DFT results

| Formula | System | Functional | Remark | Result |
|---|---|---|---|---|
| otherwise H-saturated Si(001)(2×1) | reaction SiCl3* + H* → SiCl2* + HCl(g) (elimination from an adsorbed fragment; the group's Cl leaves with the other site's H, and its Si atom bonds to that site) at the two atoms of one dimer (Si-SiCl3 and Si-H), in-plane supercell area 2.36 nm² | HSE06-D3(BJ)//r2SCAN+rVV10 | not checked against measurements | activation barrier 2.97 eV; reverse barrier (from the adsorbed products) 0.87 eV |
| OH-covered a-SiO2 with 4.1 OH nm⁻² | reaction OH* + aniline → NHPh* + H2O (surface group's replacement), in-plane supercell area 1.45 nm² | r2SCAN+rVV10 | not checked against measurements; a higher saddle may lie on the way; one patch of a glass that a learned potential made | activation barrier (from the adsorbed state) 1.66 eV; transition-state energy (relative to the separated reactants) 0.53 eV; reverse barrier (from the adsorbed products) 0.64 eV; overall barrier (largest rise from any state to a later one, desorption included) 1.66 eV |